First-principles data

* Zn2GeSiN4 (P21): strained cells' stresses (r2SCAN) AMSET input longitudinal modulus 352 GPa